DFT results

monoclinic HfO$_{2}$, $\mathrm{Ir_{Hf}}$ center, lowest formation energy configuration for each q by hybrid DFT (HSE06) (remark: the supercell may bias an open shell's anisotropy; not checked against measurements) -> dE_f/dε for biaxial strain in the (001) plane, tension positive, q = 0 93 meV/%, dE_f/dε (uniaxial stress ∥ [100], tensile ε > 0, q = 0) 0 meV/%
MgO, ($\mathrm{v_{Mg}}$ + $\mathrm{F_{O}}$) complex, lowest formation energy configuration for each q by hybrid DFT (HSE06) (remark: the supercell may bias an open shell's anisotropy; not checked against measurements) -> minimum dE_f/dε over defect orientations for biaxial tensile strain in the (001) plane, q = +1, E$_{F}$ at the VBM -61 meV/%, largest (most positive) strain derivative of the formation energy among defect orientations, (001) biaxial tension, charge state +1, Fermi level at the valence band maximum -25 meV/%, minimum ∂E$_{form}$/∂ε over orientations, uniaxial tension along [110] with lateral relaxation, charge state +1, Fermi level at E$_{v}$ -29 meV/%, maximum strain derivative of the defect formation energy over orientations, uniaxial tension along [110], charge state +1, Fermi level at the VBM -12 meV/%
InGaZnO$_{4}$ [P2/m], ($\mathrm{v_{In}}$ + $\mathrm{Al_{Zn}}$) complex, ordered-cation model, ground-state structure for each q by DD-r2SCAN (remark: the supercell may bias an open shell's anisotropy; not checked against measurements) -> strain derivative of the defect formation energy, dE_f/dε, for biaxial tension in the (001) plane, q = -1, E$_{F}$ at the VBM 100 meV/%, first derivative of the defect formation energy with respect to tensile strain, [100] uniaxial stress, q = -1, Fermi level pinned at the top of the valence band 59 meV/%